Zr3NbGa2C2 (P3m1), (11-20) surface, 6.5 Å film
functional: DFT-HSE06
density of states within about 0.2 eV of the Fermi energy: 0.446 states/eV per atom